DFT results

Compound  Case  Method  Result
product complex of the gas-phase ligand exchange Ir(acac)(CO)2 + TiCl4 → IrCl(CO)2 + Ti(acac)Cl3  singlet; acac: acetylacetonate  ωB97X-D3(BJ)  d(Ti–O) for the bond formed by the reaction 1.88 Å; Mayer bond order of the new Ti–O bond made by the reaction 1.31
the transition state of the gas-phase ligand exchange Ir(acac)(cod) + TiCl4 → Ir(cod)Cl + Ti(acac)Cl3  singlet path, step 2 of 2; acac: acetylacetonate, cod: 1,5-cyclooctadiene  ωB97X-D3(BJ)  d(Ti–O) for the bond formed by the reaction 1.78 Å; Mayer bond order of the new Ti–O bond made by the reaction 0.89
third saddle point along the reaction path for Ti–O bond rupture by H$_2$SO$_4$ in water-solvated Ti(OH)$_3$-OTi(OH)$_3$ (cluster model for TiO$_2$)  3 further explicit waters, etchant at 1 mol/L, its parts already together, a path on which the metal first binds the new group; at this point: Ti-O breaks  B3LYP-D4/C-PCM  d(Ti–O) for the bond to the leaving group 3.049 Å; imaginary frequency (absolute value) 34 1/cm